Simulation summary

Calculations on an O atom (bonded to 1 In and 2 Ga; 3.18 Å from the defect) at an O vacancy (charge +2; the missing O was bonded to 1 In, 1 Ga and 2 Zn; nearest metals Ga at 2.2 Å, In at 2.4 Å, Zn at 2.7 Å, Zn at 2.9 Å and Ga at 3.3 Å) in amorphous InGaZnO₄ generated with a cooling rate of 270 K/ps with HSE06 on r2SCAN geometries (remark: such values missed their lab check; a learned potential made the glass) yield a ¹⁷O quadrupolar coupling constant C_Q of 5.47 MHz.
With GGA-PBEsol, we obtain for Mg segregated to the coincidence interface between Cu(111) and Ti(0001) (one solute atom per 0.66 nm², matched at 4:3 surface cells, rotated by 30°, Ti strained by -0.6% and -0.6%) (remark: not checked against measurements; an idealized interface, with no sites tried inside the Ti) a min E_seg vs. substitutional solute in bulk Cu (E_seg < 0: segregation favored) of -0.03 eV.
With ωB97X-D3(BJ), we obtain for gaseous SbH2(OEt)⁻ (doublet, anion of: ethoxodihydridoantimony) a shortest centre–ligand Sb–H bond distance of 1.720 Å, a longest center-to-ligand Sb–H distance of 1.810 Å, a Sb–O separation of 2.245 Å, a hydrogen–antimony–hydrogen angle of 85 deg, a min ∠H-Sb-O of 81 deg and a largest H–Sb–O bond angle of 140 deg.
With DD-PBE0 on HSE06 geometries, we obtain for the N–Au complex (N_Si–Au_Si) in c-Si (charge 0, spin 1, about C3v symmetry, nucleus: Si with 4 Si at 2.35 to 2.36 Å, 7.7 Å from the atom with the most spin, mean of 6 alike) (remark: the ground state is unsure; the isotropic part lacks core polarization) an isotropic hyperfine interaction with the ²⁹Si nucleus of -3.69 MHz and an anisotropic ²⁹Si hyperfine constant b (A∥ = a + 2b) of -1.12 MHz.
With transition-state theory on optB88-vdW//r2SCAN+rVV10, we obtain for Mo(CO)6 adsorbed on a full inhibitor layer of acetylacetone (enol) (bound by Hacac → C5H7O2* + ½ H2; 3.3 per nm²), less one molecule per cell, on bare Mo(110) slab (1.54 nm² cell, gas at 10 Pa) (remark: not checked against measurements; with estimated vibrations) a log10 θ_mol,eq (fractional, non-reactive) at 250 °C of -7.1.
With r2SCAN+rVV10, we obtain for one Ar atom in non-crystalline ZrO₂ (at one cell's bottleneck, in a ring of 5 Zr and 5 O atoms, centred 1.74 Å from the nearest atom of the undisturbed glass, closest contact Ar to O 2.36 Å, at the transition state) (remark: a learned potential made the glass; bonds of the glass change; a lower path may be missing) an atoms-in-molecules (AIM) charge on argon of -0.04 e, a Δr_max of the host atoms of 2.10 Å, a glass strain energy of 3.34 eV and a strain energy still stored in the matrix after removal of the gas species of 1.26 eV.
Calculations on the vacancy–vacancy complex (Va_O–Va_O) in hafnon (HfSiO₄) (charge +1, spin 1/2, about C2v symmetry, nucleus: O with 1 Si at 1.63 Å and 2 Hf at 2.03 to 2.28 Å, 5.48 Å from the atom with the most spin, mean of 2 alike) with DD-PBE0 on HSE06 geometries yield a Fermi contact hyperfine coupling a_iso of ¹⁷O of -6.26 MHz, a ¹⁷O anisotropic hfi parameter (A∥ − a)/2 of -0.49 MHz, an oxygen-17 quadrupole coupling constant (QCC) of -3.11 MHz and a spin density integrated over the atom's Voronoi cell of 0.003 electrons.
Calculations on a pair of neutral Al and Sc atoms in vacuum (lowest electronic state found) with scalar-relativistic r2SCAN yield a highest occupied molecular orbital (HOMO) energy at r = 0.15 Å of -4.04 eV, a highest occupied molecular orbital (HOMO) energy at r = 0.2 Å of -3.62 eV, a highest occupied molecular orbital (HOMO) energy at r = 0.25 Å of -3.53 eV, a highest occupied molecular orbital (HOMO) energy at r = 0.3 Å of -2.88 eV, a highest occupied molecular orbital (HOMO) energy at r = 0.35 Å of -2.78 eV and a highest occupied molecular orbital (HOMO) energy at r = 0.4 Å of -6.19 eV.
Calculations on the reaction N-H* + HBpin → N-B(pin)* + H2 (HBpin = pinacolborane) on a-Si₃N₄ slab terminated by NH₂ (4.3 nm⁻²) and NH (4.3 nm⁻²) (1.16 nm² cell) with r2SCAN+rVV10 (remark: this method missed its lab check on barriers; its edge-sharing tetrahedra may be unusually reactive; one patch of a glass that a learned potential made; the slab has a lower form) yield a transition-state energy relative to the adsorbed state of 0.99 eV and a ΔE‡ relative to the separated reactants of 0.06 eV.
Calculations on interstitial O in amorphous In-Ga-Zn oxide (In:Ga:Zn = 2:1:1) (mean over sites) with DD-PBE0 (remark: a learned potential made the glass; not checked against measurements, and a related check on crystals missed) yield a (0/2-) level's depth below the conduction band minimum of 1.22 eV and a (0/2-) level relative to the valence band maximum of 1.96 eV.
With a mean-field microkinetic model on optB88-vdW//rev-vdW-DF2 (worse than guessing on published processes), we obtain for thermal ALD of NiAl on Al/Ni-terminated NiAl(110) using Ni(CO)₄ and then AlH(CH₃)₂ (doses: 10 Pa for 2 s then 100 Pa for 10 s, with 5 s purges) (remark: this model missed its lab check; growth from the precursor alone may be false; the model has no sink for the precursor's carbon, so any that stays limits growth; saturation is unsure, as dense layers rebuild the surface; the cycles deposit an excess of the co-reactant's metal, with solid C favoured; the co-reactant alone keeps depositing its own metal; the precursor alone deposits more if its residues can form a compound) a net growth per cycle (GPC) of Al at 300 °C of 9.0 atoms/nm², a net growth per cycle (GPC) of Ni at 300 °C of 0.038 atoms/nm², a net growth per cycle (GPC) of Al at 400 °C of 500 atoms/nm² and a net growth per cycle (GPC) of Ni at 400 °C of 0.084 atoms/nm².
With rev-vdW-DF2//r2SCAN+rVV10, we obtain for the reaction SiHCl3(g) → SiHCl2* + Cl* (dissociative adsorption) at the two atoms of one dimer (bare Si and bare Si) on H-terminated Si₀.₂₅Ge₀.₇₅(001)-(2×1) apart from the reaction site (2.51 nm² cell) (remark: not checked against measurements; one random arrangement of the alloy) an E_ads of the unreacted molecule (negative = bound) of -0.37 eV and a ΔE_rxn from the separated reactants to the product of -2.16 eV.
Calculations on MoOF4 adsorbed on a full inhibitor layer of acetic acid (bound by AcOH + OH* → C2H3O2* + H2O; 3.4 per nm²), less one molecule per cell, on amorphous SiO2 with 4.1 OH per nm² (1.45 nm² cell) with r2SCAN+rVV10 (remark: not checked against measurements; one patch of a glass that a learned potential made; the slab has a lower form) yield an adsorption energy of the intact molecule, negative when bound of -1.09 eV.
Calculations on a Bi substitutional (Bi_Ta) in cubic Ta (#229) with r²SCAN yield an Ω_rel (supercell size: 216 sites) of 6.3 Å³, a minimum interatomic distance between the defect atom and Ta of 2.98 Å and a net atomic charge of the Bi defect atom from Bader analysis of -0.86 e.
Calculations on Zn-Zr co-doped h-BN-like GaN (4.17% Zn, 4.17% Zr of cation sites), constrained to be planar (stress-free, one quasi-random Ga44Zn2Zr2N48 cell) with r2SCAN+rVV10 yield a mean Bader charge on Ga atoms of 1.70 e, a mean Bader charge on Zn atoms of 1.14 e, a mean Bader charge on Zr atoms of 2.33 e and a mean Bader charge on N atoms of -1.70 e.
With PBEsol on r2SCAN+rVV10 geometries, we obtain for B in place of Ga paired with Sc in place of Ga at the 180° domain wall on (10-10) in wurtzite GaN (the zigzag inversion boundary IDB*, charge 0, defect at (0.333, 0.667, 0) and (-0.333, 0.333, -0.5) of the non-polar parent's cell, one defect per 99 Å² of wall, wall moving held flat) (remark: not checked against measurements) an overall barrier to wall passage through the defect, lower-barrier direction of 3.505 eV, an overall DW propagation barrier across the defect site (harder direction) of 3.576 eV and an energy barrier for moving the defect-free domain wall over the same wall area of 3.305 eV.